InGaZnO4 in the R3m structure with 25% Pb occupancy of the Zn positions (dopant density 3.1×10²¹ cm⁻³) (Ga and Zn ordered into separate layers, periodic C_1h impurity centers in the neutral charge state, lattice vectors from r2SCAN before doping, SOC off) was studied in TASK on r²SCAN geometries (remark: not checked against measurements; the host is distorted throughout the cell; one dopant per cell can't show mixed charge states), where its number of free carriers per dopant in the host's bands equals 0.00. MgZnO2 (Pmc2₁) with 6.25% Sn substitution for Mg (1.3×10²¹ cm⁻³) (neutral dopants arranged periodically in an ordered alloy, fixed undoped r2SCAN cell, without spin-orbit interaction) was studied in LAK on r²SCAN geometries (remark: not checked against measurements; one dopant per cell can't show mixed charge states), where its number of free carriers per dopant in the host's bands equals 0.00. Within LAK on r²SCAN geometries, AlP (F-43m) with O on 6.25% of the P sites (1.5×10²¹ cm⁻³) (periodic array of neutral dopants, at the undoped r2SCAN lattice, site symmetry 3m, no spin-orbit coupling) (remark: not checked against measurements; one dopant per cell can't show mixed charge states) is found to have a number of free carriers per dopant in the host's bands of 0.00. Si3Ge (P-4m2) at a substitutional Pb doping level of 1.5×10²¹/cm³ (12.5% of Ge positions) (neutral dopants arranged periodically in an ordered alloy, fixed undoped r2SCAN cell, without spin-orbit interaction) was studied in TASK on r²SCAN geometries (remark: not checked against measurements), where its number of free carriers per dopant in the host's bands equals 0.00. Within LAK on r²SCAN+rVV10 geometries, 2H-MoTe2:Si (P63/mmc, [Si] = 5.4×10²⁰ cm⁻³, 2.08% of Te sites) (bulk layered compound, periodic impurities in the neutral charge state, lattice vectors from r2SCAN+rVV10 before doping, SOC off) (remark: not checked against measurements; one dopant per cell can't show mixed charge states) is found to have a number of free carriers per dopant in the host's bands of 0.00. 2H-MoSe2 (P63/mmc) with Ru on 4.17% of the Mo sites (6.7×10²⁰ cm⁻³) (bulk layered crystal, periodic array of neutral dopants, at the undoped r2SCAN+rVV10 lattice, site symmetry mm2, no spin-orbit coupling) was studied in r²SCAN on r²SCAN+rVV10 geometries (remark: not checked against measurements; another form is close in energy, and other methods may prefer it; one dopant per cell can't show mixed charge states), where its number of free carriers per dopant in the host's bands equals 0.00.